| crystal | case | method | remark | log10(equilibrium coverage) of the molecularly adsorbed species at 250 °C, as a fraction of sites and with reactions neglected |
|---|---|---|---|---|
| clean (110) facet of W | pentakis(dimethylamido)tantalum adsorbed on a full inhibitor layer of (dimethylamino)trimethylsilane (bound by SiMe3(NMe2) → SiC5H14N* + ½ H2; 2.0 per nm²), 1.48 nm² cell, gas at 10 Pa | transition-state theory on rev-vdW-DF2//r2SCAN+rVV10 | not checked against measurements; with estimated vibrations | -11.5 |
| amorphous SiO2 with 4.1 OH per nm² | Mo(CO)6 adsorbed on a full inhibitor layer of butyltrihydroxysilane (bound by Si(nBu)(OH)3 + H* → SiC4H11O2* + H2O; 2.8 per nm²), 1.45 nm² cell, gas at 10 Pa | transition-state theory on r2SCAN+rVV10 | not checked against measurements; one patch of a glass that a learned potential made; the slab has a lower form; with estimated vibrations | -6.9 |